First-principles data

compound	space group	method	remark	result
Al2TeSe4	I4/m	LDA+SOC	-	hole mass (harmonic mean over directions) 1.030 m_e
MgCdZnTeSe2	C2	DFT (r2SCAN)	-	hole mass (harmonic mean over directions) 0.365 m_e; highest zone-centre vibration of the computed cell 299.4 cm⁻¹; energy of mixing from MgCdZnSe3 and MgCdZnTe3 in the Imm2 structure 8.225 meV/atom
Cd3Zn2Te5	I-4m2	r2SCAN+rVV10	-	hole mass (harmonic mean over directions) 0.219 m_e
YSc3S6	Cm	DFT (LDA)	-	hole mass (harmonic mean over directions) 0.883 m_e
NaAlSe2	P-3m1	DFT-PBEsol	-	hole mass (harmonic mean over directions) 0.525 m_e; shear modulus (Hill average) 30.82 GPa; Young's modulus (Hill average) 76.90 GPa; elastic constant C11 111.5 GPa; elastic constant C12 36.69 GPa
In2Al3P5	I-4m2	DFT-PBEsol	-	hole mass (harmonic mean over directions) 0.272 m_e; shear modulus (Hill average) 39.41 GPa; Young's modulus (Hill average) 101.3 GPa; elastic constant C11 140.3 GPa; elastic constant C12 36.01 GPa
Mg2CdZnSe4	Pmm2	DFT-PBEsol	doubtful	hole mass (harmonic mean over directions) 0.376 m_e
Zn3In3As2PTe3	Cm	DFT-PBEsol	-	hole mass (harmonic mean over directions) 0.385 m_e; shear modulus (Hill average) 25.34 GPa; Young's modulus (Hill average) 65.73 GPa; highest zone-centre vibration of the computed cell 316.2 cm⁻¹; energy of mixing from ZnInAsTe and ZnInPTe in the R3m structure -0.034 meV/atom; Poisson's ratio (Hill average) 0.297
CdZn3STe3	R3m	DFT (r2SCAN)	-	hole mass (harmonic mean over directions) 0.259 m_e
CsRb2Ir3Te6	Cm	DFT (r2SCAN)	doubtful	hole mass (harmonic mean over directions) 1.185 m_e
AuSbF6	R-3	TASK	doubtful	hole mass (harmonic mean over directions) 5.261 m_e
MgPb4Te2S2Se	C2/m	DFT (LDA)	-	hole mass (harmonic mean over directions) 0.147 m_e
CsSnGaF6	P1	DFT (LDA)	doubtful	hole mass (harmonic mean over directions) 2.261 m_e
CsLaSeTe	R3m	r2SCAN+D3(BJ)-ATM+SOC	-	hole mass (harmonic mean over directions) 0.586 m_e
OsHBr6	C2/m	r2SCAN+D3(BJ)	-	hole mass (harmonic mean over directions) 1.649 m_e; largest spin moment on one atom 1.666 μB
SnGe2N4	Imma	DFT-PBEsol	-	hole mass (harmonic mean over directions) 0.706 m_e; shear modulus (Hill average) 138.3 GPa; Young's modulus (Hill average) 339.0 GPa; Poisson's ratio (Hill average) 0.226; Vickers hardness (empirical estimate) 20.89 GPa
ScGa4AlSb6	P3m1	DFT (r2SCAN)	-	hole mass (harmonic mean over directions) 0.169 m_e
KSr2AsO	P4/mmm	r2SCAN+rVV10	-	hole mass (harmonic mean over directions) 0.332 m_e
ScAgSSe	R3m	vdW-DF-cx	-	hole mass (harmonic mean over directions) 0.385 m_e
CsNaHgTe2	I-4m2	DFT-PBEsol	-	hole mass (harmonic mean over directions) 0.132 m_e; shear modulus (Hill average) 10.32 GPa; Young's modulus (Hill average) 26.15 GPa; elastic constant C11 38.61 GPa; elastic constant C12 10.39 GPa
NaLiS	F-43m	DFT (LDA)	doubtful	hole mass (harmonic mean over directions) 0.849 m_e
Cu2ScInS3Te	P1	vdW-DF3-opt2	-	hole mass (harmonic mean over directions) 0.354 m_e
KLaTi2O6	C2/m	mBEEF	doubtful	hole mass (harmonic mean over directions) 1.544 m_e
TlBiF4	R-3m	DFT-PBEsol	doubtful	hole mass (harmonic mean over directions) 4.245 m_e